DFT results

crystal & space group & functional & total magnetic moment per atom [Bohr magnetons per atom] \\
\hline
ordered IrGa$_{0.5}$Al$_{0.5}$ & Fm$\bar{3}$m & r2SCAN+rVV10 & 0.0 \\
MgNZr$_{3}$ & Pm$\bar{3}$m & r2SCAN meta-GGA & 0.0 \\
CuGe$_{5}$Ni$_{4}$ScTi$_{4}$ & Imm2 & HSE06 hybrid DFT & 0.0 \\
Hf$_{2}$Os$_{4}$ScZr & I4/mmm & r2SCAN meta-GGA & 0.0 \\
Ni6Si2B & P-62m & DFT (PBEsol) & 0.0 \\
Bi2O3 & Fd-3m & r2SCAN meta-GGA & 0.0 \\
AuSi2P3 & Imm2 & HSEsol & 0.0 \\
Sc8Hf3TaN12 & C2 & r2SCAN meta-GGA & 0.0 \\